At the LAK ΔSCF on r2SCAN geometries level, amorphous In-Ga-O with In:Ga = 1:5 (defect-free, quenched sample 7) (remark: such values missed their lab check; a learned potential made the glass) shows a Δ[EB(O 1s) − EB(In 3d)] (mean binding energies, relative to crystalline In2O3) of 0.10 eV and an average O 1s − Ga 2p core-level binding energy difference minus that of crystalline β-Ga2O3 of -0.18 eV.

At the r2SCAN ΔSCF level, amorphous In-Zn-O with In:Zn = 1:3 (defect-free, quenched sample 7) (remark: such values missed their lab check; a learned potential made the glass) shows a Δ[EB(O 1s) − EB(In 3d)] (mean binding energies, relative to crystalline In2O3) of 0.01 eV and a Δ[EB(O 1s) − EB(Zn 2p)] (mean binding energies, relative to crystalline ZnO) of -0.46 eV.

At the r2SCAN ΔSCF level, amorphous In-Zn-O with In:Zn = 5:1 (defect-free, quenched sample 5) (remark: such values missed their lab check; a learned potential made the glass) shows a Δ[EB(O 1s) − EB(In 3d)] (mean binding energies, relative to crystalline In2O3) of -0.12 eV and a Δ[EB(O 1s) − EB(Zn 2p)] (mean binding energies, relative to crystalline ZnO) of -0.53 eV.

At the r2SCAN ΔSCF level, an amorphous oxide with a metal composition of In:Ga:Zn = 2:1:3 (defect-free) (remark: such values missed their lab check; a learned potential made the glass) shows a sample-minus-crystalline In2O3 shift in the mean O 1s − In 3d binding-energy difference, max over 7 quenched samples of 0.13 eV, a 1σ spread of the change in the mean binding energy difference (O 1s − In 3d) across 7 quenched samples of 0.07 eV, a shift of the mean BE(O 1s) − BE(Zn 2p) versus crystalline ZnO, averaged over 7 quenched samples of -0.39 eV, a shift of the mean BE(O 1s) − BE(Zn 2p) versus crystalline ZnO, minimum over 7 quenched samples of -0.51 eV, a sample-minus-crystalline ZnO shift in the mean O 1s − Zn 2p binding-energy difference, max over 7 quenched samples of -0.31 eV and a 1σ spread of the change in the mean binding energy difference (O 1s − Zn 2p) across 7 quenched samples of 0.07 eV.

According to HSE06 ΔSCF on r2SCAN geometries, amorphous In-Ga oxide (In:Ga = 3:1) (defect-free) (remark: such values missed their lab check; a learned potential made the glass) has a sample-minus-crystalline In2O3 shift in the mean O 1s − In 3d binding-energy difference, max over 8 quenched samples of -0.01 eV and a 1σ spread of the change in the mean binding energy difference (O 1s − In 3d) across 8 quenched samples of 0.03 eV.